PBEsol on rescaled r²SCAN geometries (VASP) run on cubic GaAs in F-43m, no. 216, nitrogen on an arsenic site at a coherent twin boundary (CTB) on (111), rotation twin, charge state 0, relative to the same site in the bulk (remark: not checked against measurements) finished: E_seg (hexagonal stacking, 1.2 Å from the fault midplane toward the cation face) = 0.004 eV, relative energy of the site in a cubic-stacked layer 2.1 Å from the fault centre towards the anion-terminated face = 0.009 eV, relative energy of the site with local cubic stacking 4.5 Å from the fault midplane on the cation-face side = 0.004 eV
HSE06 on r²SCAN geometries (VASP) run on cubic Ge in Fd-3m, no. 227, gallium on a germanium site at a coherent twin boundary (CTB) on (111), q = 0, incl. its charge carrier as under heavy doping, this site minus the bulk site (remark: not checked against measurements; the cell has little or no gap) finished: E_seg (hexagonal stacking, 1.2 Å from the fault midplane) = -0.008 eV, site energy at 2.1 Å from the fault center (cubic stacking) = -0.002 eV, site energy at 4.5 Å from the fault center (cubic stacking) = -0.004 eV
r²SCAN (VASP) run on hexagonal SiC in P63mc, no. 186, boron occupying the carbon site at a single Shockley fault with (3,1) stacking on the (0001) plane, 4H structure, Zhdanov symbol written toward the silicon face, -1 charge state, energy zero at its cubic site in the bulk on the lower-energy side of the polar stacking fault (remark: not checked against measurements; uncertain by about 0.005 eV from the potential step across the fault) finished: relative energy of the site with local cubic stacking 0.9 Å from the fault midplane on the cation-face side = -0.053 eV, relative energy of the site in a cubic-stacked layer 1.6 Å from the fault centre towards the anion-terminated face = 0.038 eV, E_seg (hexagonal stacking, 3.5 Å from the fault midplane toward the cation face) = -0.012 eV, relative defect energy ΔE at a hexagonal (h) site 4.1 Å from the fault mid-plane towards the anion-polar face = 0.083 eV, relative defect energy ΔE at a hexagonal (h) site 14.2 Å from the fault mid-plane towards the anion-polar face = 0.085 eV
HSE06 on r²SCAN geometries (VASP) run on cubic GaP in F-43m, no. 216, substitutional Mn on the Ga site at the (111) intrinsic stacking fault, q = -1, with respect to the same defect in the bulk on the polar fault's low-energy side (remark: not checked against measurements; uncertain by about 0.005 eV from the potential step across the fault) finished: E_seg (hexagonal stacking, 0.4 Å from the fault midplane toward the cation face) = -0.034 eV, relative defect energy ΔE at a hexagonal (h) site 2.8 Å from the fault mid-plane towards the anion-polar face = -0.026 eV